Crystal  System  Method  Remark  Result
α-cristobalite SiO2(101) with 2.4 OSiMe3 and 2.4 OH per nm²  C atom (bonded to 3 H and Al; one of 2 alike) of intact adsorbed AlMe2Cl, coverage 0.61 per nm²  r2SCAN on r2SCAN+rVV10 geometries  one of several forms of this termination  Bader atomic charge q(C) in the electronic ground state -0.74 e; final-state Bader charge of C, including the core-hole charge -1.39 e; ΔN_Bader of the adsorbate (core-hole state minus ground state, overestimates charge transfer) 0.09; peak-to-peak variation of the initial-state carbon 1s shift among like atoms 0.18 eV
RuCl(CO)3* → RuCl(CO)2* + CO* on Al-terminated RuAl(100)  -  rev-vdW-DF2  this method puts whole depositions too far uphill  reaction energy with each species adsorbed separately 0.01 eV
reaction Ir(EtCp)* → Ir* + (EtCp)* on Ir(211)  -  rev-vdW-DF2  this method missed its lab check; the saddle has no imaginary mode on a rigid slab; the barrier may be too low, as DFT didn't follow the whole path; a much lower path may exist  activation energy (Ea) relative to the adsorbed reactant state 1.46 eV
hydroxylated α-Al2O3(0001) with 15.3 bridging OH/nm²  reaction O-H* + (O)2MoCl3* → (O)3MoCl2* + HCl (later ligand exchange; following O-H* + MoCl5 → O-MoCl4* + HCl and then O-H* + O-MoCl4* → (O)2MoCl3* + HCl; the grafted Mo is bonded to two O and one OH of the surface), lateral cell area of 1.37 nm²  RPBE//r2SCAN+rVV10  r2SCAN+rVV10 missed its lab check on barriers; a higher saddle may lie on the way  activation barrier relative to an intermediate 0.70 eV; reverse activation energy from an intermediate 0.49 eV; ΔE‡_overall, largest rise from any state to a subsequent one, desorption step included 0.70 eV
the 180° domain wall on (11-20) in wurtzite AlN  the armchair inversion boundary, at +1% biaxial strain across the polar axis  HSE06 on r2SCAN+rVV10 geometries  not checked against measurements  DW energy 274.7 mJ/m²; Ea for one-step motion of the whole domain wall, per unit area 271.8 mJ/m²
protonolysis reaction GeCl4(g) + HI(g) → GeCl3I(g) + HCl(g)  -  ωB97X-D3(BJ)  -  interatomic distance R(Ge-I) of the newly created bond in the first product 2.45 Å; MBO of the newly formed Ge–I bond in product 1 1.11; q_Hirshfeld(Ge) in product 1 0.36 e; length of the new hydrogen–chlorine bond in the second reaction product 1.28 Å; Mayer bond order of the new H-Cl bond in the second product 0.99
bond scission of adsorbed BH2F that gives BH2* and F* on ruthenium (0001)  -  r2SCAN+rVV10//rev-vdW-DF2  not checked against measurements; a bond is so stretched that an adsorbate may be little more than its pieces  reaction energy with each species adsorbed separately 0.88 eV
cation-anion co-doped m-ZrO2 (P21/c), Sc on 12.5% of cation sites, F on 6.25% of anion sites  stress-free, Zr28Sc4O60F4 SQS supercell, one configuration  HSE06  not checked against measurements  orientationally averaged ε∞ 4.35